Simulation summary

hydroxylated alpha-phase Al2O3 (0001) with 15.3 × 10¹⁴ bridging OH groups per cm², surface Al atom (bonded to 5 O; 1.4 Å below the adsorbate-free surface's top heavy atom) beside intact adsorbed MoOCl4, coverage 0.73 per nm² / PBEsol ΔSCF on r2SCAN+rVV10 geometries (remark: its lab check passed, but had no case like this; its calibration, in a metal, may not carry over; a bond of the surface opens) / aluminum 2p3/2 ionisation energy referred to the adsorbate-free surface's vacuum level after calibration against a single measured line: 77.71 eV